DFT results

1. tetragonal YPdAl₅ (P4/mmm): vdW-DF-cx (remark: doubtful: it includes the strain energy of another functional's geometry) E_f -0.52 eV per atom
2. KAg2AlF6 (Fm-3m): PET-MAD-S 1.6 (machine-learned potential) E_f -2.53 eV per atom